Computed values

| formula | symmetry | system | functional | remark | result |
|---|---|---|---|---|---|
| rutile O2Sn | P42/mnm, no. 136 | F_O-V_Sn pair | HSE | F_O–v_Sn(+2) can rearrange into a lower defect; the host may rearrange around F_O–v_Sn(+2); a lower state of F_O–v_Sn(+2) may be missing; F_O–v_Sn can rearrange into a lower defect; v_Sn(0) can rearrange into a lower defect; the host may rearrange around v_Sn(0); v_Sn can rearrange into a lower defect | pairing energy (EF at the VBM, > 0 is attractive) 2.46 eV |
| cubic BaO3Sn | Pm-3m, no. 221 | H_i | r2SCAN with HSE06 band edges | - | (+/0) defect level above the top of the valence band 2.50 eV; (+/0) defect level below the bottom of the conduction band 0.01 eV |